titanium arsenide (TiAs) [P6₃/mmc] | r2SCAN | computed band gap: 0.00 eV
thallium calcium zirconium fluoride (TlCaZrF₇) [Cmcm] | an optimally tuned hybrid (PBE-based) | short-range HFX fraction αSR (tuned): 66.6 % | Wannier spread Ω of the orbital used for tuning: 1.86 Å²
K₃Se₂S [P6̄2m] | r2SCAN's bands fitted to HSE06's (with spin-orbit coupling) | input bandgap (HSE06+SOC): 1.61 eV
silver selenide (Ag₂Se) [Pnma] | HSE06 | highest zone-centre vibrational wavenumber from HSE06, excluding the LO shift: 168 cm-1
Fe₃Pt₄Cu intermetallic [P4/mmm] | r2SCAN | ρ_calc: 15.22 g/cm³ | energy above the lowest-energy combination of other phases: 22 meV/atom | atomization energy per atom: 5.39 eV per atom | DOS at EF: 0.59 per eV per atom
lead platinum selenide (PbPtSe) [Pca2₁] | vdW-DF3-opt2 | net magnetic moment μ: 0.00 μ_B/atom
ordered Mg₀.₄Cd₀.₂Zn₀.₄S [Cmc2₁] | r2SCAN | G: 24 GPa | Young's modulus E: 65 GPa
zincblende ZnPo | Boltzmann equation in r2SCAN | wave-like tunneling fraction of the lattice thermal conductivity at room temperature from the Boltzmann transport equation with r2SCAN: 0.87 % | κL anisotropy (max/min) at room temperature from the r²SCAN phonon BTE: 1.00 | 300 K lattice thermal conductivity (LTC) in the lowest-κ direction from r2SCAN Boltzmann transport calculations: 10.38 W m-1 K-1 | mean ratio of phonon line width to phonon frequency at room temperature (DFT-BTE, r2SCAN): 0.96 % | directionally averaged lattice contribution to the thermal conductivity at room temperature (DFT, r2SCAN): 10.4 W m-1 K-1